{"formula": "Li2TcBr6", "sg": "P-31m", "xc": "r2SCAN+rVV10", "magnetic moment [μB per atom]": 0.00}